Task: estimate the transition-state theory on r²SCAN+rVV10 result for the reaction Mo(CO)6 → Mo(CO)5* + CO* at a full inhibitor layer of pivalic acid (bound by tBuCOOH → C5H9O2* + ½ H2; 3.9 per nm²), less one molecule per cell, on clean TiN(100) surface (1.78 nm² cell, gas at 10 Pa) (remark: not checked against measurements; with estimated vibrations).
Answer: log10 of the reaction probability at 250 °C -27.4